DFT results

amorphous HfO$_2$ surface bearing 6.7 OH groups per nm², reaction [C4H9S]* + Hf(NMe2)4 → NMe2* + [C4H9S]Hf(NMe2)3 (Hf(NMe2)4 = tetrakis(dimethylamido)hafnium) at a full inhibitor layer of butanethiol (bound by BuSH + OH* → C4H9S* + H2O; 3.3 per nm²), in-plane cell area 1.19 nm², pressure of the gas 10 Pa
functional: transition-state theory on optB88-vdW//r2SCAN+rVV10
remark: not checked against measurements; from a constrained structure, not a true saddle; one patch of a glass that a learned potential made; with estimated vibrations
log10 of the rate constant from the adsorbed state in s⁻¹ at 250 °C: -3.4

w-CoO(0001) with a bridging OH density of 5.7 × 10¹⁴ cm⁻² (Co native oxide model), reaction O-H* + MoOF4 → O-MoF4(OH)*, in-plane cell area 1.40 nm², pressure of the gas 10 Pa
functional: transition-state theory on HSE06-D3(BJ)//r2SCAN+rVV10
remark: r2SCAN+rVV10 missed its lab check on sticking probabilities; a higher saddle may lie on the way; includes a rearrangement of the surface; other bonds change too; with estimated vibrations
log10 of the rate constant from the adsorbed state in s⁻¹ at 250 °C: -1.7

NH$_2$/NH-terminated amorphous Si$_3$N$_4$ (4.3 NH$_2$/nm², 4.3 NH/nm²), reaction [C5H7O2]* + Ru(dmpd)2 → dmpd* + [C5H7O2]Ru(dmpd) (Ru(dmpd)2 = bis(2,4-dimethylpentadienyl)ruthenium) at a full inhibitor layer of acetylacetone (enol) (bound by Hacac + NH2* → C5H7O2* + NH3; 3.4 per nm²), less one molecule per cell,, in-plane cell area 1.16 nm², pressure of the gas 10 Pa
functional: transition-state theory on HSE06-D3(BJ)//r2SCAN+rVV10
remark: not checked against measurements; from a constrained structure, not a true saddle; its edge-sharing tetrahedra may be unusually reactive; one patch of a glass that a learned potential made; the slab has a lower form; with estimated vibrations
log10 of the rate constant from the adsorbed state in s⁻¹ at 250 °C: -59.0

amorphous SiO$_2$ surface bearing 4.1 OH groups per nm², reaction Hhfac → hfac* + H* (by O-H scission, opening one of the surface's Si-O bonds; Hhfac = hexafluoroacetylacetone (enol)), in-plane cell area 1.45 nm², pressure of the gas 10 Pa
functional: transition-state theory on rev-vdW-DF2//r2SCAN+rVV10
remark: this method missed its lab check on sticking probabilities; one patch of a glass that a learned potential made; the slab has a lower form; with estimated vibrations
log10 of the rate constant from the adsorbed state in s⁻¹ at 250 °C: 0.0